Calculated properties

We ran DFT-r2SCAN on tetragonal CrW₃Cu₄Al₄ (I4mm) and found that its density of electronic states g(E) within roughly 0.4 eV on either side of the Fermi level is 0.391 states/eV per atom, its largest normal-mode wavenumber at the simulation cell's Brillouin-zone center is 324.6 cm^-1 and its formation energy referenced to the P4/nmm phases of CrCuAl and WCuAl is 9.533 meV atom⁻¹.